Computed values

[DFT-PBEsol] LaMnRuP₂ (100) surface (No. 119), film 10.0 angstroms in thickness: surface energy = 1.92 J/m²
[EAM (force field)] AuAg₂ (100) surface (No. 71), film 5.7 angstroms in thickness: surface energy = 1.13 J/m²
[BEEF-vdW] Ta₃Mo (110) surface (No. 74), film 7.9 angstroms in thickness (remark: doubtful: it includes the strain energy of another functional's geometry): surface energy = 2.93 J/m²
[MACE-MPA-0 (machine-learned potential)] Ni₇Cu₂ (101̄0) surface (No. 189), film 5.9 angstroms in thickness: surface energy = 1.83 J/m²
[DFT-PBEsol] WPt2 (Immm), (010) surface, 9.9 Å film: surface energy = 3.31 J/m²
[PBEsol+D3(BJ)] ordered Si₀.₅Ge₀.₅O₂ (010) surface (No. 65), film 9.2 angstroms in thickness (remark: doubtful: it includes the strain energy of another functional's geometry): surface energy = 1.69 J/m²
[HISS] Rb₂ZrBr₆ (111) surface (No. 225), film 12.3 angstroms in thickness (remark: doubtful: it includes the strain energy of another functional's geometry): surface energy = 0.05 J/m²
[DFT-HSE06] BeCdSe₂ (010) surface (No. 26), film 20.9 angstroms in thickness: surface energy = 0.39 J/m²
[DFT-HSE06] V₁₁Pt (001) surface (No. 71), film 12.4 angstroms in thickness (remark: doubtful: it includes the strain energy of another functional's geometry): surface energy = 3.14 J/m²
[DFT-r2SCAN] A-type yttrium(III) oxide (101̄1) surface, film 22.1 angstroms in thickness: surface energy = 2.08 J/m² [lab value: Y2O3 (cubic, Ia-3): mean surface energy = 1.66 J/m² (surface enthalpy)]
[PET-OMat-S (machine-learned potential)] WCrFeAl (F-43m), (110) surface, 6.2 Å film: surface energy = 2.34 J/m²
[DFT-r2SCAN] CsNa2H2F (Immm), (010) surface, 6.9 Å film: surface energy = 0.26 J/m²
[r2SCAN+D3(BJ)] LiBi₃O₄At₂ (110) surface (No. 38), film 7.9 angstroms in thickness: surface energy = 0.62 J/m²
[SevenNet-0 (machine-learned potential)] TiCo3 (I4/mmm), (100) surface, 7.1 Å film: surface energy = 2.06 J/m²
[DFT-r2SCAN] Ba₂HfOS₃ (010) surface (No. 71), film 12.4 angstroms in thickness: surface energy = 0.72 J/m²
[DFT-PBEsol] TiCrAs (101̄0) surface (No. 189), film 11.4 angstroms in thickness: surface energy = 2.32 J/m²
[DFT-PBEsol] CoNi4Cu5 (C2/m), (100) surface, 6.2 Å film: surface energy = 2.29 J/m²
[DFT-PBEsol] Hf₅NbIn₂ (100) surface (No. 139), film 4.3 angstroms in thickness: surface energy = 1.64 J/m²
[HISS] Ba₂MnB₂O₆ (100) surface (No. 12), film 12.5 angstroms in thickness (remark: not the ground state; doubtful: it includes the strain energy of another functional's geometry): surface energy = 0.76 J/m²
[DFT-r2SCAN] V₄W₃Mn (110) surface (No. 123), film 8.5 angstroms in thickness: surface energy = 3.12 J/m²
[PET-OMat-S (machine-learned potential)] Sr8Ag (I4/mmm), (001) surface, 8.8 Å film: surface energy = 0.26 J/m²
[DFT-HSE06] TlHgCl₃ (010) surface (No. 62), film 4.3 angstroms in thickness (remark: doubtful: it includes the strain energy of another functional's geometry): surface energy = 0.06 J/m²
[DFT-PBEsol] CaNi₄Si₂ (001) surface (No. 136), film 3.6 angstroms in thickness: surface energy = 1.95 J/m²
[MEAM (force field)] Cr2Fe (Fmmm), (001) surface, 11.9 Å film: surface energy = 2.28 J/m²